Computed values

formula	symmetry	system	functional	surface energy [J m-2]
CuAlAs$_2$	P$\bar{4}$2$_1$m, no. 113	(101)-oriented surface	r²SCAN	0.6